First-principles data

r²SCAN+D3(BJ) run on ZrPtS3Se (space group Cm, no. 8) finished: mean distance from the Pt site to its 6 nearest neighbours = 2.458 Å
r²SCAN+rVV10 run on PtMoSe3Te (space group Pm, no. 6) finished: mean distance from the Pt site to its 6 nearest neighbours = 2.650 Å